First-principles data

According to DFT-r2SCAN, ZnAl4 [R-3m] has a ρ of 3.67 g/cm3, an E_hull (compound itself excluded from the hull) of 17 meV/atom, a crystal binding energy relative to isolated atoms of 3.15 eV per atom and a density of states at the Fermi energy of 0.34 per eV per atom.

According to r2SCAN+rVV10, CuSbTe2 (copper antimony ditelluride) [C2/m] has a formation enthalpy of -0.1 eV per atom.

At the r2SCAN+rVV10 level, the AlInK2Sn4 (11-1) surface [Cc] (remark: may be polar) shows a surface formation energy of 0.6 J/m2.

According to DFT-r2SCAN, GeO (germanium(II) oxide) [P212121] has a B0 of 30 GPa.

According to r2SCAN+rVV10, the SnTe3 (201) surface [P4/mmm] (remark: perhaps lowered by a distortion) has a surface formation energy of 0.3 J/m2.

At the DFT-r2SCAN level, CdGaSbS [Pmn21] shows a ρ of 5.16 g/cm3, an E_hull (compound itself excluded from the hull) of 25 meV/atom and a crystal binding energy relative to isolated atoms of 2.85 eV per atom.

According to DFT-PBEsol, Pd3S [Cmcm] has a V/N of 15 Å³/atom.

At the DFT-PBEsol level, Al2C2Li [P-3m1] shows a modulus of rigidity (G) of 56 GPa and a Young's modulus of 141 GPa.

At the DFT-r2SCAN level, Th4CHS [Imma] shows a formation enthalpy of -0.7 eV per atom.

At the DFT-r2SCAN level, LiMg3N8Zr4 [P-4m2] shows a ρ of 5.05 g/cm3, an E_hull (compound itself excluded from the hull) of 85 meV/atom, a crystal binding energy relative to isolated atoms of 5.71 eV per atom and a density of states at the Fermi energy of 0.24 per eV per atom.

At the r2SCAN+rVV10 level, La2Os3Ru [R-3m] (remark: the magnetic order is undecided) shows a net magnetic moment μ of 0.1 μB per atom.

At the r2SCAN+rVV10 level, GaGe2Sn2 [I-4] shows a B0 of 66 GPa.

According to AMSET without the carriers' screening of phonons (r2SCAN's bands fitted to HSE06's, with spin-orbit coupling), AsAuNa2 [Cmcm] (temperature: 600, bands: hse06, carriers: electrons, doping: 19) has a μe (AMSET, 600 K) of 109 cm²/Vs, an AMSET electron mobility along the second-best axis at 600 K of 40 cm²/Vs, a fraction of electron scattering due to polar phonons in the pure crystal at 600 K of 97 %, a Fröhlich scattering rate for electrons in the pristine material at 600 K of 76.1 per ps, an AMSET-calculated mobility at 600 K for an electron concentration of 10¹⁹ cm⁻³ of 96 cm²/Vs and a σ (AMSET, ne = 10¹⁹ cm⁻³, T = 600 K) of 154 S/cm.

According to DFT-r2SCAN, CaMnS4Si [Pmn21] has a formation enthalpy of -1.3 eV per atom.

According to DFT-r2SCAN, MoN2Zr4 [I4/mmm] has a formation enthalpy of -1.1 eV per atom.

At the Boltzmann equation in PET-MAD, on a structure that the potential relaxed and DFT didn't level, Ac2O3 (actinium(III) oxide) [P-3m1] (temperature: 300) shows an average lattice thermal conductivity at 300 K from the Boltzmann transport equation with a machine-learned potential of 6.00 W/(m K), a lattice thermal conductivity along the most conductive direction at 300 K from the Boltzmann transport equation with a machine-learned potential of 6.62 W/(m K), a lowest directional lattice thermal conductivity at 300 K from the Boltzmann transport equation with a machine-learning interatomic potential of 4.75 W/(m K), a MLIP-based Boltzmann-transport lattice thermal conductivity anisotropy (highest/lowest direction) at 300 K of 1.39, an orientation-averaged phonon thermal conductivity at 300 K excluding phonon-isotope scattering (BTE with MLIP force constants) of 6.00 W/(m K) and a mode-averaged relative phonon linewidth ⟨Γ/ω⟩ (MLFF + BTE, 300 K) of 2.20 %.

According to DFT-r2SCAN, SrGaSn [P63/mmc] has a ρ of 5.38 g/cm3, a crystal binding energy relative to isolated atoms of 3.27 eV per atom and a density of states at the Fermi energy of 0.171 per eV per atom.

According to strained cells' levels (r2SCAN, without spin-orbit coupling), GeSbTe [P3m1] (temperature: 300, bands: hse06, carriers: electrons, doping: 19) has an electron DP constant of 3.5 eV.

At the DFT-r2SCAN level, B2N6Zr7 [P-3m1] shows a modulus of rigidity (G) of 167 GPa and a Young's modulus of 412 GPa.

According to r2SCAN+U+rVV10, the CCuF6OTa (110) surface [P213] has a surface formation energy of 0.1 J/m2.

According to DFT-HSE06, B2Be2Ga6O20Sn3 [P-1] has a calculated Eg^dir of 4.48 eV, a ρ of 5.81 g/cm3 and an E_hull (compound itself excluded from the hull) of 53 meV/atom.

At the DFT-r2SCAN level, Al7Ga2Ir3Os2 [P-4n2] shows a formation enthalpy of -0.7 eV per atom.

At the DFT-r2SCAN level, the (001) surface of YAsSe [Cmce] shows a surface formation energy of 0.4 J/m2.

At the DFT-r2SCAN level, Se2Te [P-3] (carriers: holes, per-atom: 0.05) shows a SC transition temperature (r2SCAN, hole-doped, 0.05 h⁺/atom) of 1.2 K, an anisotropic Tc at a doping of 0.05 holes per atom (r2SCAN) of 1.5 K, a r2SCAN λep at a hole doping of 0.05 h⁺/atom of 0.53 and a r2SCAN ωln for hole doping of 0.05 per atom of 8.0 meV.